Computed values

BaLi2HfSe3S in Cm by BEEF-vdW → electron band mass 0.89 mₑ